{"compound": "BiBr3", "space_group": "C2/m", "method": "PBE+D3(BJ)", "lowest ω_opt(Γ) (< 0 if imaginary) [cm⁻¹]": 35.30, "ε∞ (isotropic average)": 4.829, "static refractive index n(0) averaged over directions": 2.197}
{"compound": "ordered Ga0.5Al0.5Bi", "space_group": "P-4m2, no. 115", "method": "DFT (r2SCAN)", "lowest ω_opt(Γ) (< 0 if imaginary) [cm⁻¹]": 40.26}
{"compound": "Hf3AuZn2", "space_group": "P-3m1", "method": "SevenNet-l3i5 (machine-learned potential)", "lowest ω_opt(Γ) (< 0 if imaginary) [cm⁻¹]": -25.29}
{"compound": "ZrW3N4", "space_group": "C2/m", "method": "PET-OMat-S (machine-learned potential)", "lowest ω_opt(Γ) (< 0 if imaginary) [cm⁻¹]": -188.1}
{"compound": "tetragonal cesium superoxide", "system": "at 2 GPa", "method": "MACE-MPA-0 (machine-learned potential)", "lowest ω_opt(Γ) (< 0 if imaginary) [cm⁻¹]": 125.1}
{"compound": "HfMoO5", "space_group": "Pm, no. 6", "method": "PET-OMat-S+D3(BJ) (machine-learned potential)", "lowest ω_opt(Γ) (< 0 if imaginary) [cm⁻¹]": -205.7}
{"compound": "CuAl5", "space_group": "R-3c, no. 167", "method": "EAM (force field)", "lowest ω_opt(Γ) (< 0 if imaginary) [cm⁻¹]": 76.24}
{"compound": "SrSnO2", "space_group": "P4mm, no. 99", "method": "rVV10", "lowest ω_opt(Γ) (< 0 if imaginary) [cm⁻¹]": 138.0}